According to DFT (r2SCAN), a Zn atom (bonded to 4 O; 3.42 Å from the defect) at interstitial H (charge -1; as H on metal; nearest metals Ga at 1.6 Å, Ga at 2.4 Å, Zn at 3.0 Å, Zn at 3.2 Å and Zn at 3.3 Å) in a-Ga-Zn-O (cation ratio Ga:Zn = 1:2) (remark: such values missed their lab check; a learned potential made the glass; usually not the lowest form at this charge; includes a lasting rearrangement of the glass) has a ⁶⁷Zn quadrupolar coupling constant C_Q of 15.0 MHz and a quadrupolar asymmetry of 0.59.
According to DFT (r2SCAN), a Zn atom (bonded to 4 O; 3.76 Å from the defect) at an O vacancy holding one H (charge +1; as H on metal; the missing O was bonded to 4 Zn; nearest metals Zn at 1.8 Å, Zn at 1.9 Å, Zn at 2.6 Å, Zn at 2.7 Å and Zn at 3.1 Å) in a-Ga-Zn-O (cation ratio Ga:Zn = 1:5) (remark: such values missed their lab check; a learned potential made the glass) has a ⁶⁷Zn quadrupolar coupling constant C_Q of -18.1 MHz and a quadrupolar asymmetry of 0.80.
According to LAK on r²SCAN geometries, a Zn atom (bonded to 4 O at 1.92 to 1.98 Å) in amorphous In-Zn oxide (In:Zn = 1:5) (defect-free, quenched sample 6) (remark: such values missed their lab check; a learned potential made the glass) has a ⁶⁷Zn quadrupolar coupling constant C_Q of -8.4 MHz.
According to LAK on r²SCAN geometries, a Zn atom (neighbours O at 1.99, 1.99, 1.99 and 2.07 Å; H at 1.78 Å; nearest metal Zn at 2.93 Å; 1.78 Å from the defect) at an O vacancy with one H 2.9 Å away (charge -1; as H on metal; the missing O was bonded to 1 In and 3 Zn; the metals nearest to the vacant site are Zn at 1.5 Å, Zn at 1.6 Å, Zn at 1.9 Å, In at 2.7 Å and In at 2.9 Å) in amorphous In-Zn oxide (In:Zn = 1:2) (remark: such values missed their lab check; a learned potential made the glass; metals trap two of the electrons, and in HSE06 such forms are almost never as stable as charge +1) has a ⁶⁷Zn quadrupolar coupling constant C_Q of -11.7 MHz and a quadrupolar asymmetry of 0.87.
According to HSE06 on r²SCAN geometries, a Zn atom (with a share of the trapped electrons; neighbours O at 1.91 and 1.97 Å; nearest metal Ga at 2.41 Å; 2.61 Å from the defect) at interstitial H (charge -1; as a hydroxyl; nearest metals Zn at 2.4 Å, Ga at 2.5 Å, Ga at 2.6 Å, Zn at 2.6 Å and Ga at 2.9 Å) in a-Ga-Zn-O (cation ratio Ga:Zn = 1:1) (remark: such values missed their lab check; a learned potential made the glass; metals trap two of the electrons) has a ⁶⁷Zn quadrupolar coupling constant C_Q of 45.3 MHz and a quadrupolar asymmetry of 0.43.
According to HSE06 on r²SCAN geometries, a Zn atom (neighbours O at 1.96, 2.07 and 2.09 Å; H at 1.67 Å; nearest metal Zn at 2.84 Å; 1.67 Å from the defect) at an O vacancy holding one H (charge -1; as H on metal; the missing O was bonded to 3 In and 1 Zn; nearest metals In at 1.6 Å, In at 2.0 Å, Zn at 2.3 Å, In at 2.7 Å and In at 3.6 Å) in amorphous In-Zn oxide (In:Zn = 1:3) (remark: such values missed their lab check; a learned potential made the glass; it may ionize in a larger cell; metals trap two of the electrons, and in HSE06 such forms are almost never as stable as charge +1) has a ⁶⁷Zn quadrupolar coupling constant C_Q of -25.9 MHz and a quadrupolar asymmetry of 0.33.